DFT results

Crystal, Space group, Case, Theory, Remark, Result
D019 MoCo3, P63/mmc, "W substituting for Mo, 1 in 6", DFT-PBEsol, -, density of states within about 0.4 eV of the Fermi energy 0.896 states/eV per atom; electron spin polarization in an energy window around E_F -2.55 %; total spin moment m_s of the cell 4.662 μ_B; largest atomic spin magnetic moment 0.319 μ_B
Cu₂CaGe, P6₃/mmc, "neutral interstitial B atom, supercell of 32 atoms", SCAN, -, density of states within about 0.4 eV of the Fermi energy 0.325 states/eV per atom
In₃La₉N₂, P3̄m1, "substitutional C on the N site, 1/4 substitution", DFT-PBEsol, -, density of states within about 0.4 eV of the Fermi energy 0.882 states/eV per atom
Sc2HfRu3, P4/mmm, -, HSE12, -, density of states within about 0.4 eV of the Fermi energy 0.410 states/eV per atom
ZrSc₃, C2/m, -, HSE03+SOC, -, density of states within about 0.4 eV of the Fermi energy 1.332 states/eV per atom
Au2Cu2SnSb, I4mm, "neutral Sn-on-Sb antisite, 30-atom cell", hybrid DFT (HSE06), -, density of states within about 0.4 eV of the Fermi energy 0.275 states/eV per atom
Pb₂Ag₅O₆, P3̄1m, "neutral interstitial C atom, supercell of 26 atoms", r²SCAN+SOC, -, density of states within about 0.4 eV of the Fermi energy 0.113 states/eV per atom
AlTa₄B₁₀, P6/mmm, -, DFT-PBEsol, -, density of states within about 0.4 eV of the Fermi energy 0.257 states/eV per atom; G_Hill 169.7 GPa; VRH-averaged elastic modulus E 421.6 GPa; single-crystal elastic constant C11 606.8 GPa; single-crystal elastic constant C12 95.84 GPa; single-crystal elastic constant C13 163.3 GPa
Sc₈C₃O, R3̄m, "substitutional Zr on the Sc site (next to 3 C), 1/16 substitution", vdW-DF, -, density of states within about 0.4 eV of the Fermi energy 0.697 states/eV per atom
Ta2MoAlN2, P21/m, "neutral N vacancy (next to 1 Mo and 5 Ta), 24-atom cell", hybrid DFT (HSE06), -, density of states within about 0.4 eV of the Fermi energy 0.255 states/eV per atom
PtIrYSi₂, P4/nmm, "neutral Si vacancy defect (4-fold site), supercell of 40 atoms", r²SCAN+SOC, -, density of states within about 0.4 eV of the Fermi energy 0.340 states/eV per atom
Zn₃AuBa₂, Fmmm, "substitutional Ga on the Au site, 1/4 substitution", hybrid DFT (HSE06), -, density of states within about 0.4 eV of the Fermi energy 0.599 states/eV per atom
Al₄CuMo, P4/mmm, -, vdW-DF3-opt2, -, density of states within about 0.4 eV of the Fermi energy 0.512 states/eV per atom
Pd4Au2Ag, P1, "neutral H interstitial, 28-atom cell", HSE12s, -, density of states within about 0.4 eV of the Fermi energy 0.496 states/eV per atom
ordered Fe₂CoSn₀.₅Si₀.₅, P4̄m2, -, OFR2, -, density of states within about 0.4 eV of the Fermi energy 0.664 states/eV per atom; electron spin polarization in an energy window around E_F -11.19 %; largest atomic spin magnetic moment 2.786 μ_B
Ga₅Cu₂Ba, Immm, -, DFT-PBEsol, -, density of states within about 0.4 eV of the Fermi energy 0.319 states/eV per atom
InCa₅Si₂, Fmmm, "neutral Ca vacancy defect (14-fold site), supercell of 32 atoms", DFT-PBEsol, -, density of states within about 0.4 eV of the Fermi energy 0.714 states/eV per atom
Sn₄Cu₃PdLa₂, C222, -, HSE03, -, density of states within about 0.4 eV of the Fermi energy 0.375 states/eV per atom
AlCu₆Ge, P4/mmm, -, DFT (r2SCAN), -, density of states within about 0.4 eV of the Fermi energy 0.287 states/eV per atom; mixing enthalpy with respect to Pm3̄m Cu₃Ge and Pm3̄m Cu₃Al 5.735 meV/atom
ZrHf₃CN₂, R3m, "substitutional P on the N site (next to 6 Hf), 1/8 substitution", hybrid DFT (HSE06), -, density of states within about 0.4 eV of the Fermi energy 0.353 states/eV per atom
TiNbAlC, P-3m1, "Hf substituting for Ti, 12.5% Hf", DFT-PBEsol, -, density of states within about 0.4 eV of the Fermi energy 0.347 states/eV per atom
AgCaF₄, I4/mcm, "substitutional Cl on the F site, 1/16 substitution", DFT-PBEsol, doubtful: it relaxed to a cell whose proportions differ from the given one's by over 8%, density of states within about 0.4 eV of the Fermi energy 0.439 states/eV per atom
TaNb2Mo2W6, Cm, -, DFT (r2SCAN), -, density of states within about 0.4 eV of the Fermi energy 0.425 states/eV per atom; mixing enthalpy with respect to C2/m TaNb₂W₈ and C2/m TaNb₂Mo₈ -2.897 meV/atom
Al₉Pd₂Ba, P6/mmm, "substitutional Ni on the Pd site, 1/4 substitution", DFT-PBEsol, -, density of states within about 0.4 eV of the Fermi energy 0.351 states/eV per atom